Crystal  Symmetry  Theory  Result
NiCr2Ti3(PO4)6  P1  r²SCAN+U shifted to the HSE06 gap  index of refraction at 49° to the b-axis for a wavelength of 589 nm 1.65; n(589 nm) at 20° from c 1.89; 589 nm index of refraction with vibration direction approximately normal to (100) 1.93
Li3CuZr2S6  C2/m  r2SCAN meta-GGA  energy separation ΔE to the next valence band 0.25 eV